Computed values

* Co2Al3 in I4/mmm: PBEsol+DMFT largest paramagnetic-state d-shell local moment at long times 0.310 Bohr magnetons, max. d-shell μ_inst 1.337 Bohr magnetons
* NiAuIn2, (11-20) film, about 8 Å thick, with Al for the outermost In: PBEsol+DMFT largest paramagnetic-state d-shell local moment at long times 0.059 Bohr magnetons, max. d-shell μ_inst 0.942 Bohr magnetons, m*/m_band 1.138
* Mg14YMn in P-6m2, neutral Mg vacancy (next to 10 Mg and 2 Y), 32-atom cell: PBEsol+DMFT largest paramagnetic-state d-shell local moment at long times 3.393 Bohr magnetons, max. d-shell μ_inst 3.497 Bohr magnetons
* tetragonal Ti₄TaFe₅ in P4/mmm: PBEsol+DMFT largest paramagnetic-state d-shell local moment at long times 0.411 Bohr magnetons, max. d-shell μ_inst 1.706 Bohr magnetons, m*/m_band 1.482
* Ba3Ta2CrO9 in P-3m1: PBEsol+DMFT largest paramagnetic-state d-shell local moment at long times 2.782 Bohr magnetons, max. d-shell μ_inst 2.939 Bohr magnetons
* tetragonal RuIr₅ (1 1 0) surface in P4/mmm, 5.7-Å-thick slab: PBEsol+DMFT largest paramagnetic-state d-shell local moment at long times 0.195 Bohr magnetons, max. d-shell μ_inst 1.639 Bohr magnetons, m*/m_band 1.047
* tetragonal VNbW₂O₁₀ in P4mm, neutral oxygen vacancy (next to 1 Nb), simulation box of 28 atoms: PBEsol+DMFT largest paramagnetic-state d-shell local moment at long times 1.505 Bohr magnetons, max. d-shell μ_inst 2.013 Bohr magnetons
* VNbO4 in P-6m2: PBEsol+DMFT largest paramagnetic-state d-shell local moment at long times 0.540 Bohr magnetons, max. d-shell μ_inst 1.690 Bohr magnetons
* monoclinic AgFeS₂O₈ in C2/m, manganese substitutional on iron, 1 out of 4: PBEsol+DMFT (remark: not the ground state) largest paramagnetic-state d-shell local moment at long times 4.747 Bohr magnetons, max. d-shell μ_inst 4.771 Bohr magnetons
* cubic Cu₃FeSe₄ in P-43m, aluminum substitutional on iron, 1 out of 4: PBEsol+DMFT largest paramagnetic-state d-shell local moment at long times 2.217 Bohr magnetons, max. d-shell μ_inst 2.607 Bohr magnetons
* tetragonal Mn₂Pd₉Ag in P4/mmm, neutral manganese antisite on the silver site, simulation box of 48 atoms: PBEsol+DMFT largest paramagnetic-state d-shell local moment at long times 4.182 Bohr magnetons, max. d-shell μ_inst 4.253 Bohr magnetons
* Co10MoWSi8 in I4/mmm: PBEsol+DMFT largest paramagnetic-state d-shell local moment at long times 0.271 Bohr magnetons, max. d-shell μ_inst 1.744 Bohr magnetons, m*/m_band 1.464